First-principles data

compound & case & functional & result \\
\hline
an isolated pair of neutral Ag and Sn atoms & lowest electronic state found, spin-unrestricted & scalar-relativistic r2SCAN & ⟨S**2⟩ at r = 0.8 Å 0.75; ⟨S**2⟩ at r = 0.9 Å 0.76; ⟨S**2⟩ at r = 1 Å 0.76; ⟨S**2⟩ at r = 1.1 Å 0.76; ⟨S**2⟩ at r = 1.2 Å 3.76; ⟨S**2⟩ at r = 1.3 Å 3.76 \\
two-atom system of uncharged Co and Nb in free space & unrestricted formalism, lowest electronic state obtained & scalar-relativistic r2SCAN & ⟨S**2⟩ at r = 1.2 Å 1.34; ⟨S**2⟩ at r = 1.3 Å 2.01; ⟨S**2⟩ at r = 1.4 Å 2.02; ⟨S**2⟩ at r = 1.5 Å 2.03; ⟨S**2⟩ at r = 1.6 Å 2.04; ⟨S**2⟩ at r = 1.8 Å 2.15 \\
two-atom system of uncharged He and I in free space & unrestricted formalism, lowest electronic state obtained & scalar-relativistic r2SCAN & ⟨S**2⟩ at r = 2.4 Å 0.76; ⟨S**2⟩ at r = 2.6 Å 0.76; ⟨S**2⟩ at r = 2.8 Å 0.76; ⟨S**2⟩ at r = 3 Å 0.76 \\
two-atom system of uncharged F and Na in free space & unrestricted formalism, lowest electronic state obtained & scalar-relativistic r2SCAN & ⟨S**2⟩ at r = 0.35 Å 0.47; ⟨S**2⟩ at r = 0.4 Å 0.00; ⟨S**2⟩ at r = 0.45 Å 0.00; ⟨S**2⟩ at r = 0.5 Å 0.00; ⟨S**2⟩ at r = 0.6 Å 0.00; ⟨S**2⟩ at r = 0.7 Å 0.00 \\
an isolated pair of neutral O and Ag atoms & lowest electronic state found, spin-unrestricted & scalar-relativistic r2SCAN & ⟨S**2⟩ at r = 0.5 Å 0.76; ⟨S**2⟩ at r = 0.6 Å 0.76; ⟨S**2⟩ at r = 0.7 Å 0.76; ⟨S**2⟩ at r = 0.8 Å 0.75; ⟨S**2⟩ at r = 0.9 Å 0.75; ⟨S**2⟩ at r = 1 Å 0.75 \\
two-atom system of uncharged P and Tc in free space & unrestricted formalism, lowest electronic state obtained & scalar-relativistic r2SCAN & ⟨S**2⟩ at r = 0.2 Å 2.07; ⟨S**2⟩ at r = 0.25 Å 2.05; ⟨S**2⟩ at r = 0.3 Å 2.04; ⟨S**2⟩ at r = 0.35 Å 6.00; ⟨S**2⟩ at r = 0.4 Å 0.00; ⟨S**2⟩ at r = 0.45 Å 0.00 \\
two-atom system of uncharged O and Te in free space & unrestricted formalism, lowest electronic state obtained & scalar-relativistic r2SCAN & ⟨S**2⟩ at r = 0.2 Å 0.00; ⟨S**2⟩ at r = 0.25 Å 0.00; ⟨S**2⟩ at r = 0.3 Å 0.00; ⟨S**2⟩ at r = 0.35 Å 0.00; ⟨S**2⟩ at r = 0.4 Å 0.00; ⟨S**2⟩ at r = 0.45 Å 2.01 \\
two-atom system of uncharged Kr and I in free space & unrestricted formalism, lowest electronic state obtained & scalar-relativistic r2SCAN & ⟨S**2⟩ at r = 3.5 Å 0.75 \\